Computed values

amorphous HfO₂ capacitor with TiN(001) electrodes and 5.2 excess O atoms per nm², Al on Hf's site (3.1 Å into the amorphous HfO2 from the electrode's outer plane; nearest its centre are Al at 0.0 Å, O at 1.8 Å and O at 1.8 Å) in a stack; PBEsol on r2SCAN geometries (remark: atoms' shifts narrowly missed their lab check; one small model of the interface; the stack has a lower, rebuilt form; includes a wider rearrangement of the stack); defect-induced initial-state O 1s binding-energy shift averaged over 2 atoms 1.8 Å from the defect center: -0.29 eV; defect-induced O 1s BE shift without final-state effects (mean of 2 atoms 1.9 Å from the defect center, lower signed value of the 2 site types there): -0.12 eV; defect-induced O 1s core-level binding energy shift (initial-state approximation, single atom at 1.9 Å from the defect centre, higher-valued of 2 groups there): 0.01 eV; initial-state Hf 4f XPS shift produced by the defect at a single atomic site 3.1 Å from its center: 0.09 eV; initial-state Hf 4f XPS shift produced by the defect at a single atomic site 3.2 Å from its center: 0.04 eV; initial-state Hf 4f XPS shift produced by the defect at a single atomic site 3.3 Å from its center: -0.04 eV
SiO₂/Si(110) interface, O dangling bond (backed by one Si) (charge -1; 5.8 Å into the amorphous SiO2 from the interface; nearest its centre are O at 0.0 Å, Si at 1.6 Å and Si at 1.8 Å) in a stack; PBEsol on HSE06 geometries (remark: atoms' shifts narrowly missed their lab check; one small model of the interface; atoms move off their sites); initial-state O 1s XPS shift produced by the defect at a single atomic site 0.0 Å from its center: -1.93 eV; initial-state Si 2p XPS shift produced by the defect at a single atomic site 1.6 Å from its center: -0.94 eV; initial-state Si 2p XPS shift produced by the defect at a single atomic site 1.8 Å from its center: -0.88 eV; initial-state O 1s XPS shift produced by the defect at a single atomic site 2.4 Å from its center: -1.53 eV; defect-induced initial-state O 1s binding-energy shift for one atom 2.5 Å from the defect center (lower-valued of 2 site types at that distance): -1.57 eV; defect-induced O 1s core-level binding energy shift (initial-state approximation, single atom at 2.5 Å from the defect centre, higher-valued of 2 groups there): -1.39 eV
SiO₂/4H-SiC (polar faces), Si dangling bond (backed by three O) (charge 0; spin moment 1 μB; 4.6 Å into the amorphous SiO2 from the interface at the Si face (0001) of 4H-SiC; nearest its centre are Si at 0.0 Å, O at 1.6 Å and O at 1.6 Å) in a stack; PBEsol on HSE06 geometries (remark: atoms' shifts narrowly missed their lab check; one small model of the interface); initial-state O 1s XPS shift produced by the defect at a single atomic site 4.0 Å from its center: 0.00 eV
amorphous HfO2 on amorphous SiO2, interstitial H (charge +1; 4.6 Å into the amorphous HfO2 from the interface; nearest its centre are H at 0.0 Å, O at 1.0 Å and O at 2.1 Å) in a stack; PBEsol on HSE06 geometries (remark: atoms' shifts narrowly missed their lab check; one small model of the interface); initial-state O 1s XPS shift produced by the defect at a single atomic site 1.0 Å from its center: 1.64 eV; initial-state O 1s XPS shift produced by the defect at a single atomic site 2.1 Å from its center: 0.28 eV; initial-state O 1s XPS shift produced by the defect at a single atomic site 2.3 Å from its center: 0.24 eV; initial-state O 1s XPS shift produced by the defect at a single atomic site 2.4 Å from its center: 0.21 eV; defect-induced initial-state O 1s binding-energy shift averaged over 2 atoms 2.7 Å from the defect center: 0.21 eV; initial-state Hf 4f XPS shift produced by the defect at a single atomic site 2.7 Å from its center: 0.35 eV